DFT results

When LiBeP in No. 187 is calculated with DFT (PBEsol), the density of states within about 0.2 eV of the Fermi level is 0.133 states/eV per atom, the shear modulus (Hill average) is 26.68 GPa, the Young's modulus (Hill average) is 68.89 GPa, the elastic constant C11 is 209.2 GPa, the elastic constant C12 is 63.30 GPa and the elastic constant C13 is 1.83 GPa.